## CaHf₂O₆Pb in P4/mmm, on the lattice of CaPbTi2O6
r²SCAN results
electron effective mass: 0.66 m_e

## LaNbO₄ in P-4m2
revTPSS results
remark: doubtful
electron effective mass: 0.67 m_e

## hexagonal CrSi₂, +2.4% uniaxial strain along [0001], other dimensions held
GGA-PBEsol results
electron effective mass: 0.79 m_e
observed: unstrained CrSi2 (C40, P6222): electron mass 20.2 m_e (density-of-states)

## ilmenite BiNaO₃, +3.6% shear strain between [11-20] and [1-100]
PBE+D3 results
electron effective mass: 0.35 m_e